First-principles data

Compound & Symmetry & Method & E_mix (ref. CaZnAs and CaHgAs, both C2/m) [meV per atom] \\
\hline
Ca4Zn3HgAs4 & P1 & DFT-HSE06 & -8.533 \\